DFT results

## substitutional Ge at the Al site of the Σ5 (310)[001] symmetric tilt grain boundary in CsCl-type RhAl, substituting on the most compressed Al site, one solute atom per 0.84 nm²
DFT-r2SCAN results
remark: not checked against measurements
segregation energy from a substitutional site in bulk RhAl (negative if bound): -0.53 eV